DFT results

NbNi3 [P63/mmc], (0001) surface, 4.3 Å film by PBEsol -> electronic DOS in a window of about ±0.2 eV centered on the Fermi energy 0.481 states/eV per atom
BaCuSb(11-20) surface [P63/mmc, hexagonal], 4.5 Å thick film by r2SCAN+D3(BJ) -> calculated lowest direct band-gap energy E_dir 1.217 eV
Ag2Al2S3Te [C2, monoclinic] by PBEsol -> ΔH_f -0.62 eV/atom
La2Mn2O3Se2(100) surface [I4/mmm, tetragonal], 6.0 Å thick film by HSE06 (remark: not the ground state; doubtful: it includes the strain energy of another functional's geometry) -> surface formation energy 0.98 J/m^2
Cu5Ta, (101)-oriented film, ~10 Å thick ({301} of the parent tetragonal lattice), outermost Cu replaced by Pt by PBEsol -> mean nearest-neighbour distance 2.513 angstrom, distance between the outermost atomic planes 10.27 angstrom, minimum distance d_min from a substitution site to any atom in the rest of the slab 2.550 angstrom
MnRuRhSi [F-43m] by PBEsol+DMFT -> largest screened d-shell local moment in the paramagnetic phase 3.610 μ_B, largest unscreened (instantaneous) d-shell local moment 3.766 μ_B
Cu9MgSn2 [R-3m, rhombohedral] by SevenNet-0 (machine-learned potential) -> ΔH_f 0.00 eV/atom
Au8In3 [C2/m], Sn substituting for In (next to 11 Au and 1 In), 1 in 9 by r2SCAN+SOC -> electronic DOS in a window of about ±0.4 eV centered on the Fermi energy 0.281 states/eV per atom
SnTa8(100) surface [I4/mmm, tetragonal], 4.9 Å thick film by r2SCAN+SOC (remark: doubtful: it includes the strain energy of another functional's geometry) -> surface formation energy 3.11 J/m^2
AsPd2Se [P21/c, monoclinic], Vac_{As}^{0}, supercell size: 32 atoms, reference: pure elements by PET-MAD-S 1.6 (machine-learned potential) -> E_f 0.87 eV
PS8V4 [F-43m, cubic] by PBEsol -> electronic DOS in a window of about ±0.4 eV centered on the Fermi energy 0.652 states/eV per atom, DOS spin polarization near E_F -1.00 %, largest local spin magnetic moment μ_spin 0.158 μ_B
AgCaCu2Ni2 [Imm2, orthorhombic] by PBEsol -> electronic DOS in a window of about ±0.4 eV centered on the Fermi energy 0.767 states/eV per atom, G_H 55.52 GPa, Hill-averaged Young's modulus 144.5 GPa, alloy formation enthalpy from the F-43m parent compounds CaAgCu4 and CaAgNi4 -5.783 meV/atom, VRH Poisson's ratio 0.301, aggregate compressional wave velocity V_P 5.021 km s⁻¹
Br2TaTe2 [C2/m, monoclinic] by PBEsol -> bulk modulus K 31 GPa
AlMg4Sn [P4/mmm, tetragonal], Hg_{Al}, on 1 of 4 sublattice sites by LAK -> substitutional energy -0.23 eV
Ni4O8Sr [R-3m, rhombohedral] by PBEsol+U -> largest local spin magnetic moment μ_spin 1.730 μ_B
HfTe5 [Cmcm, orthorhombic], Sc_{Hf}, on 1 of 6 sublattice sites by rev-vdW-DF2 (remark: doubtful) -> substitutional energy -0.39 eV
Al2C4Nb5Ti [P3m1, trigonal], Sn_{Nb} (site 2 of 5), on 1 of 20 sublattice sites by AM05 (remark: doubtful: it includes the strain energy of another functional's geometry) -> substitutional energy 3.89 eV
Ba2SrZn3O6 [C2] by PBEsol -> ΔH_f -2.11 eV/atom
C15 TaV2 by r2SCAN+SOC -> electronic DOS in a window of about ±0.4 eV centered on the Fermi energy 1.251 states/eV per atom
BrCs2I3Pb(100) surface [Immm, orthorhombic], 8.8 Å thick film by LDA (remark: doubtful: it includes the strain energy of another functional's geometry) -> surface formation energy 0.17 J/m^2
Hg8SSe3Te4 [C2, monoclinic] by Stillinger-Weber (force field) -> G_H 16.55 GPa, Hill-averaged Young's modulus 44.53 GPa, maximum phonon frequency at Γ (simulation cell) 323.8 1/cm, alloy formation enthalpy from the I-42d parent compounds Hg2SeTe and Hg2STe 0.861 meV/atom, VRH Poisson's ratio 0.345, aggregate compressional wave velocity V_P 2.932 km s⁻¹
Al2Rh2Sr(100) surface [P4/nmm, tetragonal], 4.3 Å thick film by LDA (remark: doubtful: it includes the strain energy of another functional's geometry) -> surface formation energy 1.45 J/m^2
Ta7Mo [Cmmm] by PET-MAD-S 1.6 (machine-learned potential) -> bulk modulus K 147 GPa
ClH2LuO2 [Pnma, orthorhombic] by HSE06 -> calculated largest gap near E_F 6.442 eV, calculated ε(lowest unoccupied) − ε(highest occupied) 6.442 eV
Al5As5GaSb [Pmm2, orthorhombic] by HSE06 -> calculated band gap 1.66 eV
Au6HfPd2 [C2/m, monoclinic] by TM -> electronic DOS in a window of about ±0.2 eV centered on the Fermi energy 0.346 states/eV per atom
CoFePdNi [P2/m] by PBEsol -> electronic DOS in a window of about ±0.4 eV centered on the Fermi energy 0.914 states/eV per atom, DOS spin polarization near E_F -63.00 %, largest local spin magnetic moment μ_spin 2.832 μ_B
PtScY [P31m, trigonal], Zr_{Y}, on 1 of 9 sublattice sites by HSE06 -> substitutional energy 0.46 eV
CsRb3Hg4 [P1] by PET-MAD-S 1.6 (machine-learned potential) -> Debye temperature from elastic wave velocities 87.64 K
Ba2SrS3 [Immm], (010) surface, 9.3 Å film by PET-MAD-S 1.6 (machine-learned potential) -> surface formation energy 0.39 J/m^2
GeS2 [P42/nmc, tetragonal], Cr_{Ge}, on 1 of 8 sublattice sites by r2SCAN+D3(BJ) -> substitutional energy -0.06 eV
Mg2RhSi [P63/mmc, hexagonal], Vac_{Mg}^{0}, supercell size: 32 atoms, reference: pure elements by PET-MAD-S 1.6 (machine-learned potential) -> E_f 0.44 eV